Calculated properties

Q: What does PBEsol give for NbIr3 in Pm-3m?
A: The density of states within about 0.2 eV of the Fermi energy is 0.389 states/eV per atom, the mean carrier speed at the Fermi energy is 6.103 10⁵ m/s, the Hill shear modulus is 221.8 GPa, the Hill Young's modulus E_H is 549.2 GPa, the C11 is 569.5 GPa and the C12 is 238.8 GPa.

Q: What does PBEsol give for YRu₂Si₂ in I4/mmm, no. 139?
A: The density of states within about 0.2 eV of the Fermi energy is 0.507 states/eV per atom, the direction-averaged Drude plasma frequency is 4.706 eV, the bare in-plane plasma frequency ω_p,ab is 4.195 eV, the c-axis Drude plasma frequency is 5.590 eV, the bulk resistivity × MFP, directional mean is 12.80 10⁻¹⁶ Ω m² and the in-plane ρ_0 × λ (⊥ c) is 15.73 10⁻¹⁶ Ω m².

Q: What does r2SCAN give for rhombohedral Sb in R-3m (at 2 GPa) (remark: doubtful)?
A: The density of states within about 0.2 eV of the Fermi energy is 0.094 states/eV per atom.

Q: What does r2SCAN give for SnP in I4mm?
A: The density of states within about 0.2 eV of the Fermi energy is 0.237 states/eV per atom, the mean carrier speed at the Fermi energy is 14.05 10⁵ m/s, the direction-averaged Drude plasma frequency is 7.417 eV, the bare in-plane plasma frequency ω_p,ab is 8.847 eV, the c-axis Drude plasma frequency is 2.910 eV and the bulk resistivity × MFP, directional mean is 12.56 10⁻¹⁶ Ω m².

Task: estimate the LAK result for ordered InP₀.₅Sb₀.₅ in R3m, no. 160.
Answer: density of states within about 0.2 eV of the Fermi energy 0.013 states/eV per atom

Q: What does PBE give for Ir₃Si in Pm-3m, no. 221 (on the lattice of Ni3Si)?
A: The density of states within about 0.2 eV of the Fermi energy is 0.695 states/eV per atom.

Task: estimate the PBE result for RuO₂ in P4₂/mnm, no. 136 (+1.5% uniaxial strain along [110]).
Answer: density of states within about 0.2 eV of the Fermi energy 0.584 states/eV per atom, energy difference ΔE with respect to the unstrained lattice 3.082 meV per atom and σ_uniaxial (tensile > 0) 5.925 GPa

Experimentally, unstrained Ag (Fm-3m) has a plasma energy of 9.2 eV (Drude plasma energy).
Q: What does PBEsol give for hcp Ag in P63/mmc (+3% uniaxial strain along [1-100])?
A: The density of states within about 0.2 eV of the Fermi energy is 0.287 states/eV per atom, the mean carrier speed at the Fermi energy is 12.92 10⁵ m/s, the direction-averaged Drude plasma frequency is 8.986 eV, the bulk resistivity × MFP, directional mean is 8.376 10⁻¹⁶ Ω m² and the σ_uniaxial (tensile > 0) is 2.729 GPa.

Q: What does WC give for RhNiAl₂ in P4/mmm, no. 123?
A: The density of states within about 0.2 eV of the Fermi energy is 0.415 states/eV per atom and the mean carrier speed at the Fermi energy is 4.672 10⁵ m/s.

Q: What does WC give for NbSiC₂ in R3m, no. 160?
A: The density of states within about 0.2 eV of the Fermi energy is 0.460 states/eV per atom and the mean carrier speed at the Fermi energy is 3.406 10⁵ m/s.

Q: What does PBEsol give for TiZr2NbN4 in P-6m2?
A: The density of states within about 0.2 eV of the Fermi energy is 0.406 states/eV per atom, the Hill shear modulus is 153.3 GPa, the Hill Young's modulus E_H is 390.0 GPa, the C11 is 518.1 GPa, the C12 is 168.9 GPa and the C13 is 152.8 GPa.

Q: What does PBEsol give for Mo₂CSi in Pmm2, no. 25?
A: The density of states within about 0.2 eV of the Fermi energy is 0.482 states/eV per atom, the mean carrier speed at the Fermi energy is 4.056 10⁵ m/s, the Hill shear modulus is 95.54 GPa, the Hill Young's modulus E_H is 254.4 GPa, the direction-averaged Drude plasma frequency is 4.454 eV and the bulk resistivity × MFP, directional mean is 12.05 10⁻¹⁶ Ω m².

Task: estimate the r2SCAN result for SrCd₂Si₂ in I4/mmm, no. 139.
Answer: density of states within about 0.2 eV of the Fermi energy 0.218 states/eV per atom

Q: What does r2SCAN give for B2 MgAg in Pm-3m (at 15 GPa)?
A: The density of states within about 0.2 eV of the Fermi energy is 0.248 states/eV per atom, the mean carrier speed at the Fermi energy is 13.71 10⁵ m/s, the direction-averaged Drude plasma frequency is 9.075 eV and the bulk resistivity × MFP, directional mean is 8.582 10⁻¹⁶ Ω m².

Task: estimate the PBEsol result for AuCd-type MoIr.
Answer: density of states within about 0.2 eV of the Fermi energy 0.670 states/eV per atom, mean carrier speed at the Fermi energy 5.757 10⁵ m/s, direction-averaged Drude plasma frequency 6.966 eV and bulk resistivity × MFP, directional mean 6.678 10⁻¹⁶ Ω m²

Q: What does r2SCAN give for Ti2CSn MAX phase in P63/mmc (+2% uniaxial strain along [0001])?
A: The density of states within about 0.2 eV of the Fermi energy is 0.460 states/eV per atom, the energy difference ΔE with respect to the unstrained lattice is 4.477 meV per atom and the σ_uniaxial (tensile > 0) is 4.714 GPa.